DFT results

P diffusion along the Σ7 (321)[-111] symmetric tilt grain boundary in fcc Ir | RPBE (remark: the same calculation in r2SCAN missed its lab check) | migration barrier of the P_Ir–V_Ir complex in the [$\bar{1}$11] direction 1.19 eV | migration barrier of the P_Ir–V_Ir complex in the [1$\bar{4}$5] direction 1.36 eV | P interstitial(cy) migration barrier along [$\bar{1}$11] 1.53 eV | P interstitial(cy) migration barrier along [1$\bar{4}$5] 2.26 eV